First-principles data

Ag2S2O7 (P-1), holes / HSE06 with spin–orbit coupling (remark: The holes are so heavy that they may hop rather than move in bands, which the calculation assumes) / maximum power factor per unit relaxation time (PF/τ) at room temperature 8.8 ×10¹⁰ W/(m K² s) / maximum power factor per unit relaxation time (PF/τ) at 600 K 11 ×10¹⁰ W/(m K² s) / maximum power factor per unit relaxation time (PF/τ) at 900 K 10 ×10¹⁰ W/(m K² s)
rubidium silver tantalum sulfide Rb2AgTaS4 (Fddd, no. 70), electrons / HSE06 with spin–orbit coupling / maximum power factor per unit relaxation time (PF/τ) at room temperature 13 ×10¹⁰ W/(m K² s) / maximum power factor per unit relaxation time (PF/τ) at 600 K 14 ×10¹⁰ W/(m K² s) / maximum power factor per unit relaxation time (PF/τ) at 900 K 14 ×10¹⁰ W/(m K² s)
MgHgSn2As4 (I-4), electrons / HSE06 with spin–orbit coupling / maximum power factor per unit relaxation time (PF/τ) for Seebeck magnitudes ≥ 100 μV/K at 900 K 3.8 ×10¹⁰ W/(m K² s)
AgBi2InS5 (Cmc21), holes / r2SCAN with spin–orbit coupling (remark: The undoped crystal's own electrons and holes change the coefficient by 10 μV/K or more up to 10¹⁸ per cm³ at 900 K, and the second set's often at heavier doping and lower temperature too. Those values hang on the gap, and on giving electrons and holes the same relaxation time. r2SCAN usually makes a gap too narrow. HSE06 gives these bands a gap of 1.51 eV) / maximum power factor per unit relaxation time (PF/τ) at room temperature 7.2 ×10¹⁰ W/(m K² s) / maximum power factor per unit relaxation time (PF/τ) at 600 K 15 ×10¹⁰ W/(m K² s) / maximum power factor per unit relaxation time (PF/τ) at 900 K 19 ×10¹⁰ W/(m K² s)
LaAl3(BO3)4 (R32, no. 155), electrons / r2SCAN with spin–orbit coupling (remark: The electrons are so heavy that they may hop rather than move in bands, which the calculation assumes) / maximum power factor per unit relaxation time (PF/τ) at room temperature 3.0 ×10¹⁰ W/(m K² s) / maximum power factor per unit relaxation time (PF/τ) at 600 K 2.2 ×10¹⁰ W/(m K² s) / maximum power factor per unit relaxation time (PF/τ) at 900 K 1.8 ×10¹⁰ W/(m K² s)
Ge3As2P (C2/m), electrons / HSE06 with spin–orbit coupling / maximum power factor per unit relaxation time (PF/τ) at room temperature 17 ×10¹⁰ W/(m K² s) / maximum power factor per unit relaxation time (PF/τ) at 600 K 54 ×10¹⁰ W/(m K² s) / maximum power factor per unit relaxation time (PF/τ) at 900 K 98 ×10¹⁰ W/(m K² s)
Ba3Ge6O12N2 (P-3), holes / HSE06 with spin–orbit coupling / maximum power factor per unit relaxation time (PF/τ) at room temperature 11 ×10¹⁰ W/(m K² s) / maximum power factor per unit relaxation time (PF/τ) at 600 K 14 ×10¹⁰ W/(m K² s) / maximum power factor per unit relaxation time (PF/τ) at 900 K 13 ×10¹⁰ W/(m K² s)
BaAgSeF (P4/nmm), electrons / HSE06 with spin–orbit coupling / maximum power factor per unit relaxation time (PF/τ) at room temperature 2.3 ×10¹⁰ W/(m K² s) / maximum power factor per unit relaxation time (PF/τ) at 600 K 6.1 ×10¹⁰ W/(m K² s) / maximum power factor per unit relaxation time (PF/τ) at 900 K 10 ×10¹⁰ W/(m K² s)
2H-ZnS, holes / r2SCAN with spin–orbit coupling / maximum power factor per unit relaxation time (PF/τ) for Seebeck magnitudes ≥ 100 μV/K at room temperature 10 ×10¹⁰ W/(m K² s)
Li5SbO5 (C2/m, no. 12), electrons / HSE06 with spin–orbit coupling / maximum power factor per unit relaxation time (PF/τ) at room temperature 3.1 ×10¹⁰ W/(m K² s) / maximum power factor per unit relaxation time (PF/τ) at 600 K 8.5 ×10¹⁰ W/(m K² s) / maximum power factor per unit relaxation time (PF/τ) at 900 K 15 ×10¹⁰ W/(m K² s)
BaV2O6 (P-31m), electrons / r2SCAN with spin–orbit coupling / maximum power factor per unit relaxation time (PF/τ) at room temperature 20 ×10¹⁰ W/(m K² s) / maximum power factor per unit relaxation time (PF/τ) at 600 K 37 ×10¹⁰ W/(m K² s) / maximum power factor per unit relaxation time (PF/τ) at 900 K 46 ×10¹⁰ W/(m K² s)
elpasolite Cs2NaYF6 (Fm-3m, no. 225), electrons / r2SCAN with spin–orbit coupling / maximum power factor per unit relaxation time (PF/τ) at room temperature 2.8 ×10¹⁰ W/(m K² s) / maximum power factor per unit relaxation time (PF/τ) at 600 K 7.7 ×10¹⁰ W/(m K² s) / maximum power factor per unit relaxation time (PF/τ) at 900 K 14 ×10¹⁰ W/(m K² s)